Calculated properties

RPBE//r²SCAN+rVV10 predicts that the reaction HF(g) → HF(surface, split or whole) on hydroxylated monoclinic HfO2(-111) at 2.3 terminal and 2.3 bridging OH per 100 Å², after adsorbing 3.1 HF per 100 Å² (surface unit cell of 1.31 nm²) (remark: not checked against measurements) has a mean energy of reaction for building up this coverage from zero of -1.19 eV and an average ΔE of reaction over the coverage range from 1.5 per nm² to the present coverage of -1.09 eV.
PBE0-D3(BJ)//ωB97X-D3(BJ) predicts that the reactant complex of the gas-phase reaction C6H5NH2 + Si(OH)3(Si(OH)3) → SiH(OH)3 + Si(OH)3(NHC6H5) (singlet; second reactant: a molecular model of an oxygen vacancy, which is an Si-Si bond; surface modeled: silica) (remark: not checked against measurements) has a ΔH(298 K) relative to separated reactants of -45.7 kJ/mol.
binary-encounter-Bethe (BEB) theory on Hartree-Fock orbitals with an ωB97M-V threshold gives gaseous ZnMe(NEtMe) (name: (ethylmethylamido)(methyl)zinc) (remark: not checked against measurements) an electron collisional ionisation rate coefficient in a Maxwellian plasma with kT_e = 2 eV of 6.9e-16 m³/s, an electron collisional ionisation rate coefficient in a Maxwellian plasma with kT_e = 3 eV of 4.2e-15 m³/s, an electron collisional ionisation rate coefficient in a Maxwellian plasma with kT_e = 5 eV of 2.3e-14 m³/s and an electron collisional ionisation rate coefficient in a Maxwellian plasma with kT_e = 10 eV of 1.1e-13 m³/s.
ωB97X-D3(BJ) gives gaseous GeCl2(NCMe)⁺ (doublet, cation of: (acetonitrile)dichlorogermanium) a zero-point energy E_ZP of 1.365 eV.
r²SCAN ΔSCF gives a substitutional P impurity at the O site (PO) in beta-Ga2O3 (charge +1, on the O site with 3 Ga at 1.84 to 1.94 Å, atom: Ga with 5 O at 1.87 to 2.38 Å and 1 P at 2.24 Å, 2.2 Å from the defect) (remark: such values missed their lab check, which had only other elements) a Ga 2p BE shift referenced to the same crystallographic site in the pristine host of 0.26 eV, a Ga 2p core-level shift with respect to the site-averaged pristine bulk value of 0.21 eV, a Ga 2p BE shift due to initial-state effects, relative to the same lattice site in the pristine bulk of 0.62 eV and a screening contribution to the Ga 2p binding-energy shift with respect to the corresponding site in the pristine crystal of -0.36 eV.
transition-state theory on optB88-vdW//r²SCAN+rVV10 gives MoO2Cl2 adsorbed on a full inhibitor layer of aniline (bound by aniline + OH* → C6H6N* + H2O; 2.7 per nm²) on amorphous MoO3, OH coverage 4.1 nm⁻² (native MoOx model) (surface cell area 1.46 nm², p = 10 Pa) (remark: not checked against measurements; one patch of a glass that a learned potential made; with estimated vibrations) a log10(equilibrium coverage) of the molecularly adsorbed species at 400 °C, as a fraction of sites and with reactions neglected of -7.3.
RPBE//rev-vdW-DF2 predicts that an adlayer of NiCp on Ni-terminated δ-Ni2Si(100) (axes b < a < c) (1.57 nm² surface supercell) (remark: not checked against measurements; lies above a mixture of thinner and denser layers in rev-vdW-DF2) has an average formation energy per adsorbate with respect to solid Ni, CH4 gas and H2 gas, 1.9 adsorbates/nm² of 6.02 eV and an average formation energy per adsorbate with respect to solid Ni, CH4 gas and H2 gas, 5.1 adsorbates/nm² of 7.40 eV.
HSE06+rVV10 on r²SCAN+rVV10 geometries predicts that single Co atom on freestanding graphene with a V3 defect (remark: not checked against measurements; leaving the opening costs more) has a trans-sheet penetration energy barrier measured from the as-landed position of 0.04 eV.
r²SCAN molecular dynamics gives one impact of a neutral 14.3 eV Xe atom on bare Pt(111) (incident at 45° from the normal, on a line that passes 0.89 Å from Pt at the top and 1.11 Å from Pt at the top, slab at 0 K, depths below the host's highest atom, negative above it) (remark: one trajectory, not a mean) a projectile kinetic energy at 1.3 fs of 14.36 eV, a projectile kinetic energy at 16.5 fs of 14.40 eV, a projectile kinetic energy at 30.6 fs of 14.42 eV, a projectile kinetic energy at 44.8 fs of 14.30 eV, a projectile kinetic energy at 59 fs of 13.84 eV and a projectile kinetic energy at 73.7 fs of 11.57 eV.
RPBE//rev-vdW-DF2 predicts that the reaction AlH(N(CH3)2)2* → Al(N(CH3)2)2* + H* on Al/Rh-terminated RhAl(110) (remark: the top lies below the separated reactants or products) has an activation energy from the adsorbed reactant of 0.02 eV and an E_a,app (from the gas-phase reactant) of -1.84 eV.
HSE06 on r²SCAN geometries predicts that an O atom (bonded to 2 In and 2 Zn; 2.69 Å from the defect) at interstitial H (charge -1; as H on metal; nearest metals Zn at 1.7 Å, Zn at 1.8 Å, Zn at 2.5 Å, Zn at 2.6 Å and Zn at 3.0 Å) in amorphous In-Zn oxide (In:Zn = 1:3) (remark: such values missed their lab check; a learned potential made the glass; usually not the lowest form at this charge; includes a lasting rearrangement of the glass) has a ¹⁷O quadrupole coupling constant (C_Q) of 1.06 MHz.
hybrid DFT (HSE06) gives Nb on W's site beside an adatom of H in free-standing monolayer 2H-WSe2 (remark: a charge is only barely stable) a most stable charge state for E_F at midgap of 0.00 e, a most positive thermodynamically stable charge of 0.00 e and a lowest accessible stable charge state q of -1 e.